DFT results

Compound; Space group; Case; experiment; Functional; Remark; Result
trigonal InSi; P-3m1, #164; -; -; r2SCAN meta-GGA; -; formation energy per atom 0.2 eV/atom
(11-1)-oriented monoclinic Ce2MnSe4 surface; P21, #4; -; -; r2SCAN meta-GGA; may be polar; surface formation energy 0.5 J/m²
(11-20)-oriented rhombohedral GeTe surface; R3m, #160; -; -; r²SCAN+rVV10; -; surface formation energy 0.5 J/m²
orthorhombic LaAgMgSe3; Pmmn, #59; -; -; r²SCAN+rVV10; -; total magnetic moment per atom 0.0 μB per atom
(331)-oriented L21 Co2HfAl surface; -; -; -; r2SCAN meta-GGA; -; work function φ 3.9 eV
trigonal ZnCoO2; P3m1, #156; -; -; r²SCAN+U; -; "crystallographic density Dx 5.46 g/cm³; energy above the convex hull of competing phases 5 meV/atom"
monoclinic Li6Mn2O5F3; Cc, #9; -; -; HSE06 hybrid DFT; -; HSE06 mean altermagnetic band splitting 0.469 eV
chalcopyrite BeSiN2; I-42d, #122; temperature: 300; -; r2SCAN meta-GGA; -; "max. principal κL (300 K, BTE, r2SCAN) 204.76 W m-1 K-1; average LTC at 300 K excluding isotope scattering, from r2SCAN Boltzmann transport calculations 187.33 W m-1 K-1; 4ph scattering rate Γ_4ph normalised by the total rate for heat-carrying modes at 300 K (BTE with r2SCAN force constants) 2.1 %; r2SCAN BTE mean free path Λ50 at 50% thermal conductivity accumulation at 300 K 178.9 nm; lattice thermal conductivity along the a axis at 300 K from the Boltzmann transport equation with r2SCAN 166.51 W m-1 K-1; κph(300 K) parallel to b from the Peierls–Boltzmann equation at the r²SCAN level 166.51 W m-1 K-1"
(109)-oriented tetragonal Nb4V3Mn11 surface; P4/mmm, #123; -; -; r2SCAN meta-GGA; -; surface formation energy 2.0 J/m²
monoclinic MgSeO3; P21/m, #11; -; -; r²SCAN+rVV10; -; computed energy gap 4.4 eV
triclinic Cu5O4F; P-1, #2; -; -; r2SCAN meta-GGA; -; total magnetic moment per atom 0.0 μB per atom
triclinic MoNSeO7; P-1, #2; -; -; r²SCAN+rVV10; -; V/N 13 Å3/atom
rhombohedral MgBe10C4N2; R-3m, #166; -; -; r2SCAN meta-GGA; -; "shear modulus G 215 GPa; elastic modulus (E) 475 GPa"
FeGa; Pnma; -; -; r2SCAN meta-GGA; -; "stabilisation energy of spiral magnetic order with respect to the lowest-energy collinear order 0.0 meV per magnetic atom; spin-spiral twist rate q 0 ° per nm; angle away from parallel or antiparallel alignment for the spiral's nearest rotating spins 0.00 degrees; fractional lowering of the spin-twist energy by competing exchange 50 %"
MgHg3Te4; P-43m; (110) surface; -; r²SCAN+rVV10; -; surface formation energy 0.3 J/m²
tetragonal Cu2CdSiS4; I-42m, #121; -; -; diffusion Monte Carlo on cohesion (with LDA's fixed nodes); -; cohesive energy E_coh from diffusion quantum Monte Carlo 3.46 eV/atom
triclinic Zn2FeV3O11; P-1, #2; -; -; r²SCAN+U; -; total magnetic moment per atom 0.0 μB per atom
orthorhombic MgPdCu; Imma, #74; -; -; r2SCAN meta-GGA; -; formation energy per atom -0.4 eV/atom
(100)-oriented tetragonal HgSe surface; P42/mnm, #136; -; HgSe (F-43m): ionisation energy 5.8 eV (photoelectric threshold); r²SCAN+rVV10; -; IP 5.5 eV
tetragonal Ca2RhSi; P4/nmm, #129; -; -; r2SCAN meta-GGA; -; "crystallographic density Dx 2.80 g/cm³; energy above the convex hull of competing phases 186 meV/atom; E_coh 4.09 eV/atom; N(EF) 0.50 per eV per atom"
orthorhombic Ba2WS5; Pnma, #62; -; -; r2SCAN meta-GGA; -; total magnetic moment per atom 0.0 μB per atom
tetragonal Fe8Rh3Pd; P4/mmm, #123; -; -; r²SCAN+DMFT at 600 K with a fixed double counting, paramagnetic; -; "charge gap of the paramagnetic DMFT solution 0.0 eV; largest equal-time local moment ⟨m_z²⟩^(1/2) from dynamical mean-field theory (DMFT) 2.74 Bohr magnetons; largest long-lived local moment along one axis in paramagnetic DMFT 2.50 Bohr magnetons"
EuTa2S6; P-3; -; -; r2SCAN meta-GGA; -; V/N 24 Å3/atom
TiVN2; P2/c; double counting: following, bands: pbesol, kelvin: 600; -; PBEsol+DMFT at 600 K, paramagnetic; -; charge gap of the paramagnetic DMFT solution 0.0 eV